First-principles data

Task: estimate the DFT-HSE06 result for Cs3KCl4 (Pm-3m) (remark: doubtful: it includes the strain energy of another functional's geometry).
Answer: formation energy referenced to the Fm-3m phases of KCl and CsCl 26.41 meV per atom